Computed values

r2SCAN meta-GGA predicts that C-type Pm$_2$O$_3$ has an energy offset between the first and second valence bands of 0.00 eV.
r2SCAN+rVV10 predicts that C$_{14}$H$_{24}$Cl$_2$N$_4$O$_{10}$ (#2) has a single-crystal elastic constant C44 of 3.9 GPa, a single-crystal elastic constant C55 of 4.3 GPa, a single-crystal elastic constant C66 of 5.7 GPa, a single-crystal elastic constant C14 of -0.5 GPa, a single-crystal elastic constant C15 of 1.0 GPa and a single-crystal elastic constant C16 of -0.2 GPa.
r2SCAN+rVV10 gives BiPaS3 (P21/m) a d$_{NN}$(Bi–S) of 2.64 angstrom and a d$_{NN}$(Pa–S) of 2.75 angstrom.
r2SCAN+U gives B2 Ba1 Mn1 O5 (#14) an incompressibility of 77 GPa.
r2SCAN meta-GGA gives Ni6 Rh1 Zn1 (#123) a lightness in the CIE L*a*b* color space of 86, an a* of 0.00, a CIELAB b* (+ yellow, − blue) of 3 and a chroma (C*$_{ab}$) of 3.
r2SCAN+SOC predicts that Cl3 H1 Pb1 (#2) has a valence-band spin splitting of 0.00 meV, a valence-band linear Rashba/Dresselhaus spin-splitting coefficient of 0.00 eV Å, a conduction-band spin splitting of 0.00 meV and a conduction band spin splitting parameter α$_c$ of 0.00 eV Å.
r2SCAN meta-GGA gives Al4 Ca2 Pt3 Si1 (#115) an EFG V$_{zz}$ (Ca) of 1.65 ×10²¹ V/m², an asymmetry parameter of the electric field gradient at Ca of 0.41, a magnitude of the Ca quadrupole coupling constant of 1.63 MHz, a Ca NQR frequency ν$_{NQR}$ (highest line) of 0.343 MHz, an EFG V$_{zz}$ (Si) of -4.48 ×10²¹ V/m² and an asymmetry parameter of the electric field gradient at Si of 0.00.
r2SCAN meta-GGA predicts that Mg1 N1 Sc2 (#194) has an incompressibility of 79 GPa.
r2SCAN meta-GGA predicts that Au1 F6 Rb2 (#12) has a modulus of the Au atomic spin moment with SO coupling of 0.39 Bohr magnetons.
r2SCAN meta-GGA gives Bi1 O8 Pd6 (#225) a number of electrons in occupied 2p states per O atom of 4.9 and a barycentre of the filled part of the O 2p band referenced to the Fermi energy of -5.20 eV.
r2SCAN meta-GGA predicts that Mo7 Ti1 (#166) has a wavelength at the reflectance minimum of 400 nm and a minimum reflectance of the dip of 55 %.
r2SCAN meta-GGA gives Zr7N8 (P-1) an interband part of Im ε(ω) at a photon energy of 3 eV of 2.8 and an interband part of Im ε(ω) at a photon energy of 5 eV of 5.4.